With PBEsol, we obtain for ScTaO4 (P1) a formation enthalpy of -3.2 eV per atom.

Calculations on SrO (P63/mmc, hexagonal) with optB88-vdW yield a formation enthalpy of -3.1 eV per atom. As measured, SrO (NaCl type, Fm-3m) has a formation enthalpy of -141.1 kcal/mol.

Calculations on BiAlTe (Pnma, orthorhombic) with LAK yield a formation enthalpy of -0.3 eV per atom.

With HSE06, we obtain for SrPdNiAl5 (Imm2) a formation enthalpy of -0.6 eV per atom.